DFT results

formula	system	method	remark	segregation energy from a substitutional site in bulk RuAl (negative if bound) [eV]
W substituting for Al at the Σ9 (221)[1-10] symmetric tilt grain boundary in CsCl-type RuAl	substituting on the most compressed Al site, one solute atom per 0.80 nm²	r²SCAN	not checked against measurements	0.58
Mn substituting for Al at the coincidence interface of RuAl(110) with Si-terminated 3C-SiC(111)	substituting for Al 3.1 Å from the interface plane, one solute atom per 1.64 nm², matched at 13:20 surface cells, rotated by 16.1°, SiC strained by 0.8% and -1.3%	r²SCAN	not checked against measurements; an idealized interface, with no sites tried inside the SiC	0.00